trigonal In2GaNAs2 (No. 156) | MACE-MPA-0 (machine-learned potential) | elastic stiffness coefficient c44: 21.08 GPa